Simulation summary

## ScSiTe₃ (P3̄1m, No. 162)
DD-PBE0 results
calculated smallest direct gap: 1.478 eV

## Eu₂SnSeTe₂ (Immm, No. 71)
HSE06 hybrid DFT results
magnetic moment: 2.33 μB per atom

## DyPtSb (I4̄m2, No. 119), at a pressure of 3 GPa
r2SCAN meta-GGA results
magnetic moment: 0.00 μB per atom

## TaNbS4 (P-3m1)
r2SCAN+D3(BJ) results
lattice constant a: 3.326 Å
lattice constant c: 24.05 Å
density: 5.796 g/cm³
mean distance to the nearest neighbour: 2.469 Å
shortest distance from Ta to its first shell of neighbours: 2.467 Å
longest distance from Ta to its first shell of neighbours: 2.468 Å